Formula & System & Functional & Remark & Result \\
\hline
gas-phase reaction SiMe3(OMe) + NH3 → SiMe2(NH2)(OMe) + CH4 & - & transition-state theory on CCSD(T)//PBE0-D3(BJ) & not checked against measurements; the barrier from the reactants' complex may be much higher & log10 of the rate per molecule in s⁻¹ under 100 Pa of the co-reactant (200 °C) -20.5; log10 of the rate per molecule in s⁻¹ under 100 Pa of the co-reactant (300 °C) -16.6; log10 of the rate per molecule in s⁻¹ under 100 Pa of the co-reactant (400 °C) -13.8 \\
gas-phase reaction Ni(EtCp)2 + H2O → Ni(EtCp)(OH) + EtCpH & - & transition-state theory on PBE0-D3(BJ) & not checked against measurements; the saddle lies below the separated products; the barrier from the reactants' complex may be much higher & log10 of the rate per molecule in s⁻¹ under 100 Pa of the co-reactant (200 °C) -7.5; log10 of the rate per molecule in s⁻¹ under 100 Pa of the co-reactant (300 °C) -5.8; log10 of the rate per molecule in s⁻¹ under 100 Pa of the co-reactant (400 °C) -4.6 \\
gas-phase reaction SbH3 + HF → SbH2F + H2 & - & transition-state theory on ωB97M(2)//PBE0-D3(BJ) & not checked against measurements; the barrier from the reactants' complex may be much higher & log10 of the rate per molecule in s⁻¹ under 100 Pa of the co-reactant (200 °C) -12.7; log10 of the rate per molecule in s⁻¹ under 100 Pa of the co-reactant (300 °C) -9.8; log10 of the rate per molecule in s⁻¹ under 100 Pa of the co-reactant (400 °C) -7.7 \\
the gas-phase reaction Ti(C5Me5)(OMe)3 + H2 → Ti(C5Me5)H(OMe)2 + MeOH & - & transition-state theory on PBE0-D3(BJ) & not checked against measurements & log10 of the rate per molecule in s⁻¹ under 100 Pa of the co-reactant (200 °C) -10.1; log10 of the rate per molecule in s⁻¹ under 100 Pa of the co-reactant (300 °C) -7.7; log10 of the rate per molecule in s⁻¹ under 100 Pa of the co-reactant (400 °C) -6.0 \\
gas-phase reaction Rh(acac)3 + H2O → Rh(OH)(acac)2 + Hacac & acac: acetylacetonato & transition-state theory on PBE0-D3(BJ) & not checked against measurements; the saddle lies below the separated products; a lower saddle may have been missed; the barrier from the reactants' complex may be much higher & log10 of the rate per molecule in s⁻¹ under 100 Pa of the co-reactant (200 °C) -8.5; log10 of the rate per molecule in s⁻¹ under 100 Pa of the co-reactant (300 °C) -6.5; log10 of the rate per molecule in s⁻¹ under 100 Pa of the co-reactant (400 °C) -5.0 \\
gas-phase reaction MoCl5 + H2O → MoCl4(OH) + HCl & - & transition-state theory on PBE0-D3(BJ) & not checked against measurements; the barrier from the reactants' complex may be much higher & log10 of the rate per molecule in s⁻¹ under 100 Pa of the co-reactant (200 °C) 0.7; log10 of the rate per molecule in s⁻¹ under 100 Pa of the co-reactant (300 °C) 1.0; log10 of the rate per molecule in s⁻¹ under 100 Pa of the co-reactant (400 °C) 1.3 \\
gas-phase reaction WO2Cl2 + H2O → WO2Cl(OH) + HCl & - & transition-state theory on PBE0-D3(BJ) & not checked against measurements; the barrier from the reactants' complex may be much higher & log10 of the rate per molecule in s⁻¹ under 100 Pa of the co-reactant (200 °C) -1.6; log10 of the rate per molecule in s⁻¹ under 100 Pa of the co-reactant (300 °C) -0.8; log10 of the rate per molecule in s⁻¹ under 100 Pa of the co-reactant (400 °C) -0.2 \\
gas-phase reaction Zr(NEtMe)4 + H2S → Zr(NEtMe)3(SH) + HNEtMe & - & transition-state theory on ωB97M-V//PBE0-D3(BJ) & not checked against measurements; the barrier from the reactants' complex may be much higher & log10 of the rate per molecule in s⁻¹ under 100 Pa of the co-reactant (200 °C) 0.7; log10 of the rate per molecule in s⁻¹ under 100 Pa of the co-reactant (300 °C) 0.9; log10 of the rate per molecule in s⁻¹ under 100 Pa of the co-reactant (400 °C) 1.0 \\
the gas-phase reaction InMe2(OiPr) + H2O → InMe(OH)(OiPr) + CH4 & - & transition-state theory on CCSD(T)//PBE0-D3(BJ) & not checked against measurements; the barrier from the reactants' complex may be much higher & log10 of the rate per molecule in s⁻¹ under 100 Pa of the co-reactant (200 °C) -5.2; log10 of the rate per molecule in s⁻¹ under 100 Pa of the co-reactant (300 °C) -3.9; log10 of the rate per molecule in s⁻¹ under 100 Pa of the co-reactant (400 °C) -3.0 \\
gas-phase reaction InEt3 + H2S → InEt2(SH) + C2H6 & - & transition-state theory on r2SCAN-D4//PBE0-D3(BJ) & not checked against measurements; the barrier from the reactants' complex may be much higher & log10 of the rate per molecule in s⁻¹ under 100 Pa of the co-reactant (200 °C) 0.9; log10 of the rate per molecule in s⁻¹ under 100 Pa of the co-reactant (300 °C) 1.1; log10 of the rate per molecule in s⁻¹ under 100 Pa of the co-reactant (400 °C) 1.3 \\
gas-phase reaction W(OMe)6 + NH3 → W(NH2)(OMe)5 + MeOH & - & transition-state theory on PBE0-D3(BJ) & not checked against measurements; the barrier from the reactants' complex may be much higher & log10 of the rate per molecule in s⁻¹ under 100 Pa of the co-reactant (200 °C) -8.7; log10 of the rate per molecule in s⁻¹ under 100 Pa of the co-reactant (300 °C) -6.9; log10 of the rate per molecule in s⁻¹ under 100 Pa of the co-reactant (400 °C) -5.6 \\
gas-phase reaction NbI5 + H2O → NbI4(OH) + HI & - & transition-state theory on ωB97M-V//PBE0-D3(BJ) & not checked against measurements; the barrier from the reactants' complex may be much higher & log10 of the rate per molecule in s⁻¹ under 100 Pa of the co-reactant (200 °C) -0.3; log10 of the rate per molecule in s⁻¹ under 100 Pa of the co-reactant (300 °C) 0.2; log10 of the rate per molecule in s⁻¹ under 100 Pa of the co-reactant (400 °C) 0.6 \\
the gas-phase reaction SiMe3(NHSiMe3) + H2O → SiMe3(OH) + SiMe3(NH2) & - & transition-state theory on ωB97M-V//PBE0-D3(BJ) & not checked against measurements; the barrier from the reactants' complex may be much higher & log10 of the rate per molecule in s⁻¹ under 100 Pa of the co-reactant (200 °C) -10.8; log10 of the rate per molecule in s⁻¹ under 100 Pa of the co-reactant (300 °C) -8.6; log10 of the rate per molecule in s⁻¹ under 100 Pa of the co-reactant (400 °C) -7.1 \\
gas-phase reaction Cu(dmap) + H2O → Cu(OH) + Hdmap & dmap: 1-dimethylamino-2-propoxo & transition-state theory on ωB97M-V//PBE0-D3(BJ) & not checked against measurements; the saddle lies below the separated products; unsure, as CCSD(T) disagrees; the reactants first form a complex; the barrier from the reactants' complex may be much higher & log10 of the rate per molecule in s⁻¹ under 100 Pa of the co-reactant (200 °C) 3.0; log10 of the rate per molecule in s⁻¹ under 100 Pa of the co-reactant (300 °C) 3.8; log10 of the rate per molecule in s⁻¹ under 100 Pa of the co-reactant (400 °C) 4.4 \\
gas-phase reaction SiI4 + H2S → SiI3(SH) + HI & - & transition-state theory on PBE0-D3(BJ) & not checked against measurements; the barrier from the reactants' complex may be much higher & log10 of the rate per molecule in s⁻¹ under 100 Pa of the co-reactant (200 °C) -9.7; log10 of the rate per molecule in s⁻¹ under 100 Pa of the co-reactant (300 °C) -7.4; log10 of the rate per molecule in s⁻¹ under 100 Pa of the co-reactant (400 °C) -5.8 \\
the gas-phase reaction AlBr3 + HF → AlFBr2 + HBr & - & transition-state theory on PBE0-D3(BJ) & not checked against measurements; the saddle lies below the separated products; the reactants first form a complex; the barrier from the reactants' complex may be much higher; at the collision or kT/h limit & log10 of the rate per molecule in s⁻¹ under 100 Pa of the co-reactant (200 °C) 6.9 \\